{"formula": "ScSr₄SbS₄", "sg": "I4/m", "xc": "vdW-DF3-opt2", "average volume per atom [Å³ per atom]": 26.7}
{"formula": "RbNiCrF6", "sg": "Imma", "xc": "r2SCAN+U", "average volume per atom [Å³ per atom]": 14.8}